First-principles data

| Formula | Space group | Case | Functional | Classification margin from one-shot GW [eV] | Signed inversion gap at the G0W0 level (negative when bands are inverted) [eV] | Lasting inversion energy from one-shot GW [eV] |
|---|---|---|---|---|---|---|
| Ba2SrPb2Sn4 | C2/m | start: HSE06 | G0W0@HSE06 with spin-orbit coupling | 0.95 | -1.84 | -0.95 |
| HfPdGe | #62 | start: HSE06 | G0W0@HSE06 with spin-orbit coupling | 1.32 | -2.03 | -1.32 |